Simulation summary

Calculations on Tl2ReNCl4 (#99) with an optimally tuned hybrid (PBE-based, with a spin-orbit correction) yield a calculated excess of the least direct gap over the band gap, by the optimally tuned hybrid of 0.00 eV.